First-principles data

CaMgSi2O6 in the amorphous state, reaction Si-O + HF → Si-F + H-O of one molecule with one Si-O bond, for cleavage of one typical Si–O bond of length 1.67 Å, Si center bound to 4 O, departing O bound to 2 Si and 1 Ca, angles at O of 88° and 111° to the bond; r²SCAN+rVV10 (remark: this method missed its lab check on reaction energies; a learned potential made the glass; other bonds change too; the search is unsure in glasses with a metal); Δ_rE relative to the infinitely separated molecule and glass, negative if exoergic -0.35 eV